We ran DFT-r2SCAN on Ag6HfF12 in R-3 and found that its closest Hf–F contact distance is 2.00 Å and its closest Ag–F contact distance is 2.20 Å.
We ran DFT-r2SCAN on SrAuZn2Al in I4mm and found that its closest Au–Al contact distance is 2.52 Å, its closest Zn–Al contact distance is 2.58 Å and its closest Sr–Au contact distance is 3.38 Å.